Calculated properties

With HSE06, we obtain for In₂Se₅ (Cc, monoclinic) an electronic contribution to the dielectric constant of 7.24, a refractive index of 2.69, an optical anisotropy Δn of 0.120, a below-bandgap Fresnel reflectance of 0.210 and a clamped-ion polarisability of 31.3 Å³ per formula unit. Calculations on Mg₂CdSe₃ (Cc, monoclinic) with r2SCAN yield a powder d_eff of 7.69 pm/V, a max. d_SHG (all polarizations parallel) of 10.8 pm/V and a Miller's delta of 0.137 pm/V. Calculations on YAgSeS (P2₁, monoclinic) with r2SCAN yield a one-dimensional rms displacement of Ag atoms at 298 K of 0.152 angstrom, a one-dimensional rms displacement of Y atoms at 298 K of 0.096 angstrom, a one-dimensional rms displacement of Se atoms at 298 K of 0.099 angstrom and a one-dimensional rms displacement of S atoms at 298 K of 0.100 angstrom. Calculations on scheelite-type EuMoO₄ with r2SCAN yield an average phonon frequency of the Eu atoms of 106 cm^-1, an average phonon frequency of the Mo atoms of 273 cm^-1 and an average phonon frequency of the O atoms of 405 cm^-1.